Calculated properties

| compound | symmetry | theory | energy of formation [eV/atom] |
|---|---|---|---|
| Au1 Pd1 Rh1 Zr1 | Pmmm, #47 | HSE | -0.86 |
| Pd6 W1 Zn1 | P4/mmm, #123 | GGA-PBEsol | -0.26 |
| Al1 Ta1 Ti1 | P6_3/mmc, #194 | PET-MAD-S 1.6 (machine-learned potential) | -0.33 |
| CdRhPdZn | F-43m | HSE | -0.50 |